formula	symmetry	case	method	remark	result
Ba2ZrTiO6	Fm-3m, #225	neutral missing titanium atom, 40-atom cell, from the pure elements	PET-OMat-S (machine-learned potential)	-	formation energy 14.76 eV
ZnGaAl	R-3m, #166	(0001) facet, 20.6 Å film	GGA-PBEsol	-	theoretical electronic band gap 0.00 eV
MgTa2O6	P42/mnm	(100) surface, 9.5 Å film	GGA-PBE	-	ionization potential 8.05 eV
rhombohedral Sb	R-3m, #166	(11-20) facet, 4.4 Å film	GGA-PBEsol	doubtful: it includes the strain energy of another functional's geometry	surface energy per unit area 0.34 J m⁻²